Crystal, Symmetry, System, Method, Specific surface energy [J m-2]
Al₅As₂Sb₃, I-4m2, "(100)-oriented surface, 6.3 Å film", PBEsol, 0.7